Computed values

1T-HfS2, Ca_Hf defect by r2SCAN+rVV10 (remark: this charge state isn't settled) → r_min(Ca–S), charge state q = -1 2.65 Å, distance of the Ca atom from the lattice site, charge -1 0.05 Å